Calculated properties

Within r2SCAN, a complex of a C atom occupying an Al lattice site and a Si atom occupying an Al lattice site (C_Al–Si_Al) in α-Al2O3 (#167) (charge 0, C3 symmetry, atom: the defect's C, with 3 O and 1 Al as neighbours) is found to have a largest eigenvalue of the on-site force-constant matrix (all other atoms held fixed) of 34.0 eV/Å², an on-site force constant along the intermediate principal axis (all other atoms fixed) of 22.7 eV/Å² and a lowest eigenvalue of the single-atom Hessian (all other atoms frozen) of 22.5 eV/Å². The nearest metal to an H on metal at an O vacancy holding one H (charge -1; with two electrons trapped on metals) in amorphous In-Ga-Zn oxide (In:Ga:Zn = 1:4:1) was studied in HSE06 ΔSCF on r2SCAN geometries (remark: not checked against measurements; a learned potential made the glass; without the cell's charged background, about 0.2 eV higher per unit of positive charge; some sites may ionize in a larger cell; some sites include a lasting rearrangement of the glass; most sites are probably less stable than at charge +1), where its Ga 2p BE shift vs. the defect-free film's Ga mean (average of 6 Ga sites) equals -0.23 eV, its minimum Ga 2p core-level binding-energy shift over 6 Ga sites (relative to the Ga mean in the defect-free film) equals -0.54 eV, its Ga 2p core-level binding energy shift relative to the Ga average in the defect-free film (maximum over 6 sites where the atom is Ga) equals 0.35 eV, its average Ga 2p BE shift for the 3 sites with 3 O and 1 H nearest neighbors (vs. the Ga mean in the defect-free film) equals -0.23 eV and its average Ga 2p BE shift for the 3 sites with 4 O and 1 H nearest neighbors (vs. the Ga mean in the defect-free film) equals -0.24 eV. the gas-phase dissociation Rh(Me-amd)(CO)2⁻ → Rh(CO)2 + Me-amd⁻ (Me-amd: N,N'-dimethylacetamidinato) was studied in ωB97M-V//ωB97X-D3(BJ) (remark: not checked against measurements), where its dissociation energy at 0 K equals 2.37 eV. the gas-phase dissociative ionization e⁻ + C2F5Br → CF2Br + CF3⁺ + 2 e⁻ (parent molecule: bromopentafluoroethane) was studied in ωB97M-V//ωB97X-D3(BJ), where its thermochemical onset at 0 K equals 12.91 eV. Within HISS, N_O in a-InGaZnO4 (cooling rate 3 K/ps) (at an O site originally bonded to Ga at 1.84 Å, In at 2.06 Å, In at 2.12 Å) (remark: a learned potential made the glass; not checked against measurements, and a related check on crystals missed; a single hole may be bound too weakly; one site in one model) is found to have an effective electron–electron correlation energy U of 0.65 eV. Within ωB97M(2)//PBE0-D3(BJ), gaseous Mo(thd)3 (thd: 2,2,6,6-tetramethyl-3,5-heptanedionato) is found to have a BS-doublet energy relative to the quartet state of 71.9 kJ/mol. Within r2SCAN+rVV10, the reaction Al-N + H2O → Al-OH + H-N of one molecule with one Al-N bond in amorphous AlN (at one 1.86 Å bond picked for a low transition state, with the attacked Al bonded to 4 N, and the leaving N to 4 Al at angles of 86°, 107° and 162° to the bond) (remark: this method missed its lab check on reaction energies; a learned potential made the glass; other bonds change too; the search is unsure in glasses with a metal; the molecule falls apart with no barrier; the attacked bond doesn't fully break) is found to have a reaction free energy (25 °C, 1 bar of each gas) of -1.08 eV, a reaction free energy (400 °C, 1 bar of each gas) of -0.43 eV and a reaction free energy (900 °C, 1 bar of each gas) of 0.38 eV. A C atom (bonded to 2 H and 2 C; one of 2 alike) of intact adsorbed butanal on clean Ru(0001) (coverage 0.99 per nm²) was studied in r2SCAN ΔSCF on r2SCAN+rVV10 geometries (remark: not checked against measurements), where its core-level C 1s binding-energy shift (relative to C bonded to 2 H and 2 C in gaseous butanal, 1.50 and 1.52 Å from its heavy neighbours, after adding the adsorbate-free surface's work function) equals -1.40 eV, its initial-state part of the C 1s shift (relative to C bonded to 2 H and 2 C in gaseous butanal, 1.50 and 1.52 Å from its heavy neighbours, after adding the adsorbate-free surface's work function) equals 0.94 eV and its final-state (screening) part of the C 1s shift (relative to C bonded to 2 H and 2 C in gaseous butanal, 1.50 and 1.52 Å from its heavy neighbours, after adding the adsorbate-free surface's work function) equals -2.34 eV.